Formula & Case & Method & Result \\
\hline
first transition state in the aqueous oxidation of the Ge-Si bond of Ge(SiH3)2F-SiH3 (a cluster model of SiGe) by H2O2 & 3 further explicit waters, etchant at 1 mol/L, multistep oxidation; at this point: Si-O forms and 2 H transfers & B3LYP-D4/C-PCM & Ge-Si distance (bond to the leaving group) 2.406 Å; magnitude of the imaginary frequency 447 cm-1 \\
first intermediate in the cleavage of the Ge–Si bond of the SiGe cluster model Ge(GeH3)(SiH3)(OH)-SiH3 by OH⁻ in water & 3 further explicit waters, etchant at 1 mol/L, associative path; at this point: adduct & B3LYP-D4/C-PCM & Ge-Si distance (bond to the leaving group) 2.392 Å \\
intermediate 2 of the aqueous Ge(OH)3-SiH3 + HF reaction (Ge-Si bond breaking, cluster model of SiGe) & 3 further explicit waters, etchant at 1 mol/L, associative path; at this point: with the bond broken and a new group on the center & B3LYP-D4/C-PCM & Ge-Si distance (bond to the leaving group) 3.876 Å; Ge-F distance (new bond) 1.762 Å; angle between the new bond and the bond to the leaving group 102 degrees \\
the transition state in the aqueous cleavage of the Ge-Si bond of Ge(SiH3)2(OH)-SiH3 (a cluster model of SiGe) by HF & 3 further explicit waters, etchant at 1 mol/L, direct path with no adduct; at this point: Ge-F forms, Ge-Si breaks and 2 H transfers & B3LYP-D4/C-PCM & Ge-Si distance (bond to the leaving group) 3.475 Å; magnitude of the imaginary frequency 473 cm-1; Ge-F distance (forming bond) 1.855 Å; angle between the forming bond and the bond to the leaving group 172 degrees \\
second TS in the aqueous Ge-Si bond-breaking reaction between NH3 and the Ge(SiH3)(OH)2-SiH3 cluster model of SiGe & 3 further explicit waters, etchant at 1 mol/L, direct path with no adduct; at this point: H transfer & B3LYP-D4/C-PCM & Ge-Si distance (bond to the leaving group) 4.059 Å; magnitude of the imaginary frequency 1098 cm-1 \\
second transition state of water attack on the SiGe model cluster GeHF2-SiH3 in aqueous solution (Ge–Si cleavage pathway) & 3 further explicit waters, in pure water, associative path; at this point: Ge-Si breaks and H transfer & B3LYP-D4/C-PCM & Ge-Si distance (bond to the leaving group) 3.522 Å; magnitude of the imaginary frequency 48 cm-1 \\
third transition state in the aqueous oxidation of the Ge-Si bond of GeH(SiH3)F-SiH3 (a cluster model of SiGe) by HO2⁻ & 3 further explicit waters, etchant at 1 mol/L, multistep oxidation; at this point: Ge-O forms, Ge-Si breaks, O-O breaks and H transfer & B3LYP-D4/C-PCM & Ge-Si distance (bond to the leaving group) 2.787 Å; magnitude of the imaginary frequency 322 cm-1; Ge-O distance (forming bond) 2.599 Å; angle between the forming bond and the bond to the leaving group 37 degrees \\
second transition state in the aqueous cleavage of the Ge-Si bond of Ge(SiH3)(OH)2-SiH3 (a cluster model of SiGe) by HF with acetic acid & 3 further explicit waters, etchant at 1 mol/L, its parts already together, associative path; at this point: Ge-Si breaks and H transfer & B3LYP-D4/C-PCM & Ge-Si distance (bond to the leaving group) 3.449 Å; magnitude of the imaginary frequency 82 cm-1 \\
second transition state of water attack on the SiGe model cluster GeH2(OH)-SiH3 in aqueous solution (Ge–Si cleavage pathway) & 3 further explicit waters, in pure water, direct path with no adduct; at this point: 2 H transfers & B3LYP-D4/C-PCM & Ge-Si distance (bond to the leaving group) 4.269 Å; magnitude of the imaginary frequency 819 cm-1 \\
first transition state in the aqueous oxidation of the Ge-Si bond of GeH(OH)2-SiH3 (a cluster model of SiGe) by HO2⁻ & 3 further explicit waters, etchant at 1 mol/L, multistep oxidation; at this point: Si-O forms & B3LYP-D4/C-PCM & Ge-Si distance (bond to the leaving group) 2.404 Å; magnitude of the imaginary frequency 72 cm-1 \\
the first transition state in the aqueous oxidation of the Ge-Si bond of GeH2-Si on an edge of a ten-atom cage cut from silicon and capped with H, as on a (100) face, with Si elsewhere (a cluster model of SiGe) by HO2⁻ & 3 further explicit waters, etchant at 1 mol/L, multistep oxidation; at this point: Si-O forms & B3LYP-D4/C-PCM & Ge-Si distance (bond to the leaving group) 2.393 Å; magnitude of the imaginary frequency 69 cm-1 \\
third intermediate in the aqueous oxidation of the Ge-Si bond of Ge(OH)2F-SiH3 (a cluster model of SiGe) by HO2⁻ & 3 further explicit waters, etchant at 1 mol/L, multistep oxidation; at this point: with the bond broken and nothing in its place & B3LYP-D4/C-PCM & Ge-Si distance (bond to the leaving group) 5.076 Å \\
first transition state (TS1) for OH⁻ attack on Ge(SiH3)(OH)2-SiH3 (a cluster representing SiGe) leading to Ge–Si bond rupture in water & 3 further explicit waters, etchant at 1 mol/L, associative path; at this point: Ge-O forms and H transfer & B3LYP-D4/C-PCM & Ge-Si distance (bond to the leaving group) 2.387 Å; magnitude of the imaginary frequency 846 cm-1; Ge-O distance (forming bond) 2.638 Å; angle between the forming bond and the bond to the leaving group 74 degrees \\
second intermediate in the aqueous oxidation of the Ge-Si bond of Ge(OSiH3)(SiH3)2-SiH3 (a cluster model of SiGe under its native oxide) by HO2⁻ & 3 further explicit waters, etchant at 1 mol/L, multistep oxidation; at this point: with the bond whole & B3LYP-D4/C-PCM & Ge-Si distance (bond to the leaving group) 2.835 Å \\
the third transition state in the aqueous oxidation of the Ge-Si bond of Ge(OH)3-SiH3 (a cluster model of SiGe) by HO2⁻ & 3 further explicit waters, etchant at 1 mol/L, multistep oxidation; at this point: Si-O forms and H transfer & B3LYP-D4/C-PCM & Ge-Si distance (bond to the leaving group) 4.199 Å; magnitude of the imaginary frequency 581 cm-1 \\
second TS in the Ge-Si bond-breaking reaction of the SiGe model cluster GeH2(SiH3)-SiH3 with OH⁻(aq) & 3 further explicit waters, etchant at 1 mol/L, direct path with no adduct; at this point: H transfer & B3LYP-D4/C-PCM & Ge-Si distance (bond to the leaving group) 4.119 Å; magnitude of the imaginary frequency 1220 cm-1 \\
transition state in the aqueous oxidation of the Ge-Si bond of GeH2(SiH3)-SiH3 (a cluster model of SiGe) by ClO⁻ & 3 further explicit waters, etchant at 1 mol/L, one-step oxidation; at this point: Ge-O forms, Si-O forms, Ge-Si breaks and O-Cl breaks & B3LYP-D4/C-PCM & Ge-Si distance (bond to the leaving group) 2.484 Å; magnitude of the imaginary frequency 316 cm-1; Ge-O distance (forming bond) 2.743 Å; angle between the forming bond and the bond to the leaving group 41 degrees \\
fourth transition state in the aqueous cleavage of the Ge-Si bond of GeHF2-SiH3 (a cluster model of SiGe) by F⁻ & 3 further explicit waters, etchant at 1 mol/L, associative path; at this point: 2 H transfers & B3LYP-D4/C-PCM & Ge-Si distance (bond to the leaving group) 6.039 Å; magnitude of the imaginary frequency 615 cm-1 \\
third transition state in the aqueous oxidation of the Ge-Si bond of Ge(SiH3)(OH)2-SiH3 (a cluster model of SiGe) by H2O2 with F⁻ & 3 further explicit waters, etchant at 1 mol/L, its parts already together, multistep oxidation; at this point: Si-F breaks & B3LYP-D4/C-PCM & Ge-Si distance (bond to the leaving group) 5.916 Å; magnitude of the imaginary frequency 100 cm-1 \\
second intermediate in the aqueous oxidation of the Ge-Si bond of GeH(SiH3)F-SiH3 (a cluster model of SiGe) by HO2⁻ & 3 further explicit waters, etchant at 1 mol/L, multistep oxidation; at this point: with the bond whole & B3LYP-D4/C-PCM & Ge-Si distance (bond to the leaving group) 2.382 Å \\
the first intermediate in the aqueous oxidation of the Ge-Si bond of Ge(OSiH3)(SiH3)2-SiH3 (a cluster model of SiGe under its native oxide) by H2O2 & 3 further explicit waters, etchant at 1 mol/L, multistep oxidation; at this point: with the bond whole & B3LYP-D4/C-PCM & Ge-Si distance (bond to the leaving group) 2.826 Å \\
the second intermediate in the aqueous oxidation of the Ge-Si bond of Ge(OH)3-SiH3 (a cluster model of SiGe) by H2O2 & 3 further explicit waters, etchant at 1 mol/L, multistep oxidation; at this point: with the bond broken and nothing in its place & B3LYP-D4/C-PCM & Ge-Si distance (bond to the leaving group) 5.888 Å \\
first transition state in the aqueous oxidation of the Ge-Si bond of GeH2(SiH3)-SiH3 (a cluster model of SiGe) by H2O2 with NH3 & 3 further explicit waters, etchant at 1 mol/L, its parts already together, multistep oxidation; at this point: Si-O forms & B3LYP-D4/C-PCM & Ge-Si distance (bond to the leaving group) 2.394 Å; magnitude of the imaginary frequency 75 cm-1 \\
the transition state in the aqueous cleavage of the Ge-Si bond of Ge(SiH3)(OH)2-SiH3 (a cluster model of SiGe) by acid hydrolysis with H3O⁺ & 3 further explicit waters, etchant at 1 mol/L, direct path with no adduct; at this point: Ge-O forms, Ge-Si breaks and 3 H transfers & B3LYP-D4/C-PCM & Ge-Si distance (bond to the leaving group) 3.419 Å; magnitude of the imaginary frequency 105 cm-1; Ge-O distance (forming bond) 1.819 Å; angle between the forming bond and the bond to the leaving group 165 degrees \\